DFT results

Zn2SnO4 (P4122) with Ge on 12.5% of the Sn sites (1.5×10²¹ cm⁻³), periodic array of neutral dopants, at the undoped r2SCAN lattice, site symmetry 2 | DFT-r2SCAN (remark: not checked against measurements) | average Ge nearest-neighbor distance 1.938 Å | length of the shortest bond to germanium 1.884 Å | longest bond distance from Ge to its first coordination shell 1.988 Å | Ge displacement from the substitutional site 0.02 Å | mean nearest-neighbour distance at the substitution site in the pristine host 2.076 Å